First-principles data

Formula & Space group & Case & Theory & Minimum Si–C distance at maximum stress among atoms that are neighbors in the unstrained crystal [angstrom] & Maximum Si–C bond length at peak stress (bonds as defined in the unstrained crystal) [angstrom] \\
\hline
hexagonal carborundum (SiC) & P6$_{3}$mc, no. 186 & 4H structure, tensile strain applied along [2$\bar{1}$$\bar{1}$3], other strain components free to relax & r²SCAN & 1.87 & 2.21 \\